Formula; Space group; System; Theory; Remark; Result
Ir24Ta36N40 in amorphous form; -; generated by melt quenching; LDA on PBEsol geometries; "its elements have begun to separate, so it may depend on the cell's size; a learned potential made the glass"; DOS at EF 0.36 states/(eV atom)
TaSi2 (tantalum disilicide); P6_222; suspended (0001)-oriented film, 0.22 nm in thickness,, 1-atomic-layer slab; r2SCAN meta-GGA; "the relaxation wasn't fully converged; magnetic here, unlike the bulk, perhaps spuriously; the density wasn't fully converged"; DOS at EF 1.17 states/(eV atom)
Ru72Ta18N10 in amorphous form; -; generated by melt quenching; LDA on PBEsol geometries; a learned potential made the glass; DOS at EF 0.84 states/(eV atom)
Ni2Si (dinickel silicide); Pnma; free-standing [100] nanowire (d = 0.64 nm), Ni10Si5 per period, 15 atoms in total; PBEsol on rescaled r²SCAN geometries; "partly reconstructed from the ideal cut; functionals differ widely on its moments"; DOS at EF 0.840 states/(eV atom)
TiSi2 (titanium disilicide); Fddd; Sb randomly substituted for Si, 18% of Si sites, equivalent to 11.9 per 100 total lattice sites; r²SCAN on PBEsol geometries; -; DOS at EF 0.21 states/(eV atom)
Al1 Os1; Pm-3m; suspended (100)-oriented film, 1.95 nm in thickness,, 13 atomic layers, symmetric Al termination; RPBE on rescaled r²SCAN geometries; -; DOS at EF 0.606 states/(eV atom)
Al3Sc (scandium trialuminide); Pm-3m; Mg randomly substituted for Al, 8% of Al sites, equivalent to 5.8 per 100 total lattice sites; r²SCAN on PBEsol geometries; -; DOS at EF 0.30 states/(eV atom)
Al3 Ru2; I4/mmm; antisite mixing between the sublattices, chemical long-range order 0.75 (1 ordered, 0 random), spin-polarized from a ferromagnetic start; r²SCAN on PBEsol geometries; "this functional tends to overestimate metals' moments; relaxed without spin"; "DOS at EF 0.34 states/(eV atom); per-atom energy increase over the pristine crystal 0.192 eV per atom"